DFT results

According to LDA, Ag substituting for Au (next to 4 Al and 9 Au) in Au7Al5 (C2/m) (1 in 21) (remark: doubtful: it includes the strain energy of another functional's geometry) has a substitutional energy of 0.18 eV.
According to PET-OMat-S (machine-learned potential), the point defect Te_{Mg} in zincblende magnesium selenide (sublattice concentration 1/27) has a substitutional energy of 3.81 eV.
According to PET-MAD-S 1.6 (machine-learned potential), the point defect Cl_{Se} in tetragonal Ga2Se2Te (I41md, tetragonal) (sublattice concentration 1/12) has a substitutional energy of 0.14 eV.
According to PBEsol, the point defect Sn_{Al} (next to 4 Pt) in tetragonal Pt2CuAl3 (P-4m2, tetragonal) (sublattice concentration 1/12) has a substitutional energy of 0.82 eV.
At the LDA level, the point defect Cl_{Se} (6-fold site) in triclinic Sb2SeTe2 (P-1, triclinic) (sublattice concentration 1/6) shows a substitutional energy of -0.47 eV.
According to N12, the point defect In_{Cd} (site 1 of 3) in trigonal Mg2Cd3ZnS6 (P3m1, trigonal) (sublattice concentration 1/12) (remark: doubtful: it includes the strain energy of another functional's geometry) has a substitutional energy of 1.21 eV.
At the r2SCAN level, Na substituting for Sr in Sr2Ir3Rh (R-3m) (1 in 8) (remark: doubtful: it includes the strain energy of another functional's geometry) shows a substitutional energy of 1.16 eV.
According to rVV10, the point defect Pb_{As} in monoclinic Sb2AsS2 (C2/m, monoclinic) (sublattice concentration 1/6) has a substitutional energy of 0.90 eV.
At the PET-OMAD-S (machine-learned potential) level, Hf substituting for Ta (site 3 of 3) in Ta3TiVC5 (R3m) (1 in 12) shows a substitutional energy of -0.65 eV.
At the PBEsol+D3(BJ) level, the point defect As_{Se} in rhombohedral Bi3SbSeTe5 (R3m, rhombohedral) (sublattice concentration 1/4) (remark: doubtful: it includes the strain energy of another functional's geometry) shows a substitutional energy of 0.87 eV.
At the PBEsol level, the point defect N_{C} in rhombohedral Hf2CSb (R-3m, rhombohedral) (sublattice concentration 1/7) shows a substitutional energy of -1.26 eV.
According to PET-OMAD-S (machine-learned potential), the point defect Cd_{In} (site 2 of 2) in orthorhombic In4Al3Sb7 (Imm2, orthorhombic) (sublattice concentration 1/8) has a substitutional energy of 0.46 eV.
According to r2SCAN+SOC, the point defect Hg_{In} in cubic Pd7In (Fm-3m, cubic) (sublattice concentration 1/4) has a substitutional energy of 1.28 eV.
According to r2SCAN+D3(BJ)+SOC, the point defect Zn_{Ag} in orthorhombic Ag2SeO4 (silver(I) selenate) (Fddd, orthorhombic) (sublattice concentration 1/8) has a substitutional energy of -0.99 eV.
According to HSE06, Sb substituting for Se (8-fold site) in ZrSe2 (P4/nmm) (1 in 16) (remark: doubtful: it includes the strain energy of another functional's geometry) has a substitutional energy of 2.34 eV.
According to vdW-DF3-opt1, Zr substituting for Y in Y2CuO4 (Cmce) (1 in 8) (remark: doubtful: it includes the strain energy of another functional's geometry) has a substitutional energy of -0.93 eV.